Calculated properties

According to r²SCAN on an unrelaxed geometry taken from a crystal, gaseous Co(iPr-amd)2 (from the crystal with space group C2/c, 2 formula units per primitive cell, an ordered model of a disordered crystal) has an energy of the S = 1/2 state relative to the S = 3/2 state of 87 kJ/mol and an energy of the S = 5/2 state relative to the S = 3/2 state of 340 kJ/mol.